Simulation summary

When Li4SnPbI8 [P-1] is calculated with PBEsol+D3 (remark: doubtful: it includes the strain energy of another functional's geometry), the ΔE_mix vs. C2/m Li2SnI4 and C2/m Li2PbI4 is 0.053 meV per atom.